First-principles data

Crystal & Symmetry & Theory & Result \\
\hline
Ho2ZnTiO6 & Pmc21, no. 26 & r2SCAN meta-GGA & static permittivity 15.7 \\
PbCl2 & Fm-3m, no. 225 & r2SCAN+rVV10 & net moment 0.00 μB per atom \\